Task: estimate the LDA result for a Pb dopant on an In site in Y₃Rh₂AgIn₃ (space group P6̄2m, no. 189) (16.7% Pb doping).
Answer: density of states within about 0.4 eV of the Fermi energy 0.587 states/eV per atom

Task: estimate the r2SCAN+rVV10 result for a Ni dopant on a Fe site in Ba₂FeTaO₆ (barium iron tantalate) (space group Fm3̄m, no. 225) (1 out of 4) (remark: not the ground state).
Answer: total spin magnetic moment of the cell 16 μB and highest spin moment of any atom 4.077 μB

Q: What does HSE06 give for the (1 0 0) MgZnS₂ surface (space group Pmn2₁, no. 31) (slab thickness = 11.7 Å)?
A: The EA is 2.9 eV.

Task: estimate the MS0 result for a neutral Cd vacancy (site 5 of 6) in Cd2SeTe (space group Pmm2) (24-atom cell).
Answer: calculated energy separation between the highest filled and lowest empty states 0.000 eV